Crystal & Symmetry & Method & Remark & Energy of mixing ΔE$_{mix}$ (reference states: Al$_{8}$C$_{3}$Si$_{3}$ and Al$_{8}$C$_{3}$Ge$_{3}$, both in space group Cm) [meV per atom] \\
\hline
Al8C3SiGe2 & Cm & DFT (PBE) & doubtful: the cell and its end members may not have kept one structure & -3.605 \\